According to r2SCAN+D3(BJ), HfNb₂Te₆ [#12] has an average spacing between neighboring layers of 6.682 Å.

At the HSE06+D3 level, Bi₂Sb₄S₃Te₆ [#8] shows an average spacing between neighboring layers of 10.19 Å.

According to HSE06+D3, As₂S₂Se [#14] has an average spacing between neighboring layers of 4.558 Å.

According to r2SCAN+D3(BJ), PdCuBr6 [C2/m] has an average spacing between neighboring layers of 5.391 Å.

At the HSE06+D3 level, ScSb₅Se₆Te₃ [#8] shows an average spacing between neighboring layers of 9.896 Å.

According to r2SCAN+D3(BJ), ordered TiS₀.₅Te₁.₅ [#6] has an average spacing between neighboring layers of 6.549 Å.

At the HSE06+D3 level, NbTeSeI₂ [#12] shows an average spacing between neighboring layers of 7.325 Å.

According to r2SCAN+D3(BJ), AuNbS₃ [#11] has an average spacing between neighboring layers of 8.601 Å.

According to r2SCAN+rVV10, ordered SnPtS₀.₅Se₃.₅ [#8] has an average spacing between neighboring layers of 5.786 Å.

At the r2SCAN+D3(BJ) level, SnTaVS₆ [#8] shows an average spacing between neighboring layers of 5.782 Å.

At the r2SCAN+rVV10 level, ordered GeS₀.₂₅Se₀.₅Te₀.₂₅ [#6] shows an average spacing between neighboring layers of 5.536 Å.

According to HSE06+D3, Hf₂TiS₄Se₂ [#12] has an average spacing between neighboring layers of 6.093 Å.

According to r2SCAN+D3(BJ), HfSbTe4 [C2/m] has an average spacing between neighboring layers of 6.632 Å.

According to HSE06+D3, Ca2PbBr6 [C2/m] has an average spacing between neighboring layers of 6.428 Å.

According to r2SCAN+D3(BJ), ordered W₀.₅Mo₀.₅S₁.₅Se₀.₅ [#12] has an average spacing between neighboring layers of 6.300 Å.

According to HSE06+D3, PtSSe [Pm] has an average spacing between neighboring layers of 5.223 Å.